Compound	Space group	Case	lab value	Method	Remark	E$_{vac}$ − E$_{VBM}$ [eV]
double perovskite TaYBa$_2$O$_6$	Fm$\bar{3}$m, cubic	(110)-oriented surface, 6.0-Å-thick slab	-	DFT (r2SCAN)	-	5.2
Ta2O5	-	(010) film, about 13 Å thick	-	DFT (PBE)	-	5.6
ZnAgLaAs$_2$	P3m1, trigonal	(11$\bar{2}$0)-oriented surface, 6.4-Å-thick slab	-	DFT (PBEsol)	-	4.0
β-Si$_3$N$_4$	P6$_3$/m, hexagonal	(0001)-oriented surface, 4.4-Å-thick slab	-	PBEsol+D3	-	5.8
InAlP2	-	(11-20) film, about 8 Å thick ({110} on the underlying cubic axes), with N for the outermost P	-	HSE03	-	5.5
tetradymite (Bi$_2$Te$_2$S)	-	atomically thin sheet, 2-layer stack	-	DFT (PBEsol)	-	5.3
γ-AlH$_3$	-	(010)-oriented surface, 11.0-Å-thick slab	-	HSE06+D3(BJ)	-	7.0
BiSbSe$_3$	-	neutral missing selenium atom (v$_{\mathrm{Se}}$) (next to 3 Bi and 3 Sb) in a sheet, supercell of 35 atoms	-	DFT (LDA)	-	5.2
In2GaAlAs4	Cm	(010) surface, 10.5 Å film	-	DFT (PBE)	-	5.0
B3 AlSb	-	(110)-oriented surface, 17.6-Å-thick slab	ionisation energy = 5.15 eV (single crystal, (110) face, photoelectric threshold)	PBEsol+D3(BJ)	-	4.8
GeBiSbTe4	-	V_Te^0 defect (next to 3 Bi and 3 Ge) in a sheet, 28 atoms per supercell	-	DFT (r2SCAN)	doubtful	5.2
CdGeI$_6$	P312, trigonal	atomically thin sheet, 4-layer stack	-	r2SCAN+D3(BJ)	-	6.2
Sr$_3$As$_4$	Fdd2, orthorhombic	(010)-oriented surface, 8.9-Å-thick slab	-	DFT (PBEsol)	-	3.3
CuLaOSe	P4/nmm, tetragonal	(100)-oriented surface, 8.1-Å-thick slab	-	DFT (PBE)	-	3.6
clausthalite (PbSe)	-	(001)-oriented surface, 15.4-Å-thick slab	-	DFT (r2SCAN)	-	4.6
ordered W$_{0.5}$Mo$_{0.5}$S$_2$	Cm, monoclinic	atomically thin sheet, 2-layer stack	-	optB88-vdW	doubtful	5.6